Computed values

When NbSe2 (trigonal prismatic polymorph) is measured, the band gap is 0 eV (a metal, no gap). Calculations on NbSe2 (Pa-3) with rVV10 yield a theoretical energy band gap of 0.00 eV. With DFT-HSE06, we obtain for Sn2Ti2S3Te5 (P3m1) a theoretical energy band gap of 0.00 eV. With DFT-PBEsol, we obtain for MoFeIr2 (P4/mmm) (-1.2% uniaxial strain along [001]) a density of electronic states g(E) within roughly 0.2 eV on either side of the Fermi level of 0.768 states/eV per atom, a Fermi velocity averaged over the Fermi surface of 3.991 10⁵ m/s, an E(ε) − E(0) of 2.674 meV per atom and a uniaxial stress (+ tensile, − compressive) of -5.204 GPa. Calculations on CuNbS3 (P2_1/m) with DFT (LDA) (remark: doubtful: it includes the strain energy of another functional's geometry) yield an E_f of -0.82 eV atom⁻¹. Calculations on Li2HgGeS2Se2 (Fmm2) ((001) plane strained biaxially by -1%) with DFT-PBEsol yield a volume per atom of 22.3 Å³/atom. Calculations on Al4As3Sb (R3m) with DFT-PBEsol yield a volume per atom of 24.4 Å³/atom. With N12, we obtain for KAl6 (Pm-3m) (remark: without LO-TO splitting) an ω_max(Γ) of 528 cm-1. With SevenNet-0 (machine-learned potential), we obtain for Cs2LiTiCl6 (P-3m1) a single-crystal elastic constant C44 of 2.13 GPa, a ν (Hill average) of 0.340, a longitudinal wave velocity of the polycrystalline aggregate of 2.429 km s⁻¹, a transverse sound velocity v_t of the polycrystalline aggregate of 1.197 km s⁻¹ and a Debye temperature (elastic) of 130.1 K. Calculations on PtZn2Si (P63/mmc) with PET-OMat-S (machine-learned potential) yield a lowest ω_opt(Γ) (< 0 if imaginary) of 48.16 cm-1. With MEAM (force field), we obtain for MoPd7 (I4/mmm) a single-crystal elastic constant C44 of 82.20 GPa, a ν (Hill average) of 0.378, a longitudinal wave velocity of the polycrystalline aggregate of 4.888 km s⁻¹, a transverse sound velocity v_t of the polycrystalline aggregate of 2.168 km s⁻¹ and a Debye temperature (elastic) of 296.9 K. Calculations on GaAlNP (Pmn2_1) with HSE06+D3(BJ) yield a theoretical energy band gap of 0.60 eV. With DFT-r2SCAN, we obtain for V2Sn (Cmcm) (remark: doubtful: two programs disagree under PBEsol) a reflectance R at λ = 589 nm of 52.45 % and a k at 589 nm of 2.976.